We ran GGA-PBE on trigonal K₂PtF₆ (P3̄m1) and found that its calculated largest gap near E_F is 2.505 eV and its calculated E_LUMO − E_HOMO is 2.505 eV.
We ran LDA on a 2D sheet of Janus PtSSe (P3m1) (4-layer stack) (remark: doubtful) and found that its near-Fermi-level density of states (DOS, window half-width ≈ 0.2 eV) is 0.174 states/eV per atom.
When cubic Mg₃CdO₄ (Pm3̄m) is calculated with CHGNet 0.3.0 (machine-learned potential), the Hill shear modulus is 48.38 GPa, the Young's modulus (Voigt–Reuss–Hill average) is 129.5 GPa, the energy relative to the composition-weighted average of CdO and MgO in their Fm3̄m forms is 130.7 meV/atom, the VRH Poisson's ratio is 0.338, the longitudinal wave velocity of the polycrystalline aggregate is 6.474 km s⁻¹ and the polycrystalline transverse sound velocity is 3.203 km s⁻¹.
When a (010) slab of orthorhombic Hf₄ZrN₅ (Immm) (9.1 Å thin film) is calculated with PET-OMat-S (machine-learned potential), the γ_surf is 1.1 J/m^2.
When a neutral P-on-In antisite (site 3 of 5) in In5PAs4 (Cm) (30-atom cell, from the pure elements) is calculated with r²SCAN (remark: doubtful), the ΔE_f is 2.6 eV.
When a 2D sheet of monoclinic SbVS₄ (P2/m) (2-layer stack) is calculated with rVV10 (remark: doubtful), the near-Fermi-level density of states (DOS, window half-width ≈ 0.2 eV) is 0.335 states/eV per atom.
We ran r²SCAN on trigonal HgZn₃S₄ (P3m1) and found that its calculated largest gap near E_F is 1.171 eV and its calculated E_LUMO − E_HOMO is 1.171 eV.
We ran r²SCAN on monoclinic ScInN₂ (P2/m) and found that its CBM effective mass is 0.48 m₀.
We ran r²SCAN on a tantalum substitutional on titanium in C54 TiSi₂ (Fddd) (-3% biaxial strain in the (010) plane, 1/12 doping) and found that its near-Fermi-level density of states (DOS, window half-width ≈ 0.4 eV) is 0.304 states/eV per atom.
When In5Al3Te8 (C2) is calculated with r²SCAN, the mean nearest-neighbour (NN) distance of aluminum for a coordination number of 4 is 2.776 Å.
We ran GGA-PBEsol on a nitrogen substitutional on oxygen (site 2 of 6) in trigonal Mg₃CdZn₂O₆ (P3m1) (4.17% N substitution) and found that its cell parameter a is 3.045 Å, its c-axis length is 15.06 Å, its average distance from the dopant site to its 6 nearest neighbors is 2.125 Å and its lattice volume change on a per-atom basis is 0.287 %.
We ran HSE on a 2D sheet of Ga₆Se₃TeS₂ and found that its calculated band gap is 3.1 eV.
When the (11-20) surface of Mo3Ru3Co (R3m) (6.7 Å film) is calculated with LDA (remark: doubtful: it includes the strain energy of another functional's geometry), the γ_surf is 3.1 J/m^2.
When a neutral vacant cadmium site in monoclinic H₂CdGeO₄ (Pm) (32-atom simulation cell) is calculated with HSE, the calculated largest gap near E_F is 3.376 eV and the calculated E_LUMO − E_HOMO is 0.148 eV.
We ran GGA-PBEsol on In4AlGa3P4As4 (P1) and found that its formation energy is -0.3 eV/atom.
We ran GGA-PBE on a (110) slab of pyrite-type ZnSe₂ (4.4 Å thin film) (remark: doubtful: it includes the strain energy of another functional's geometry) and found that its γ_surf is 0.1 J/m^2.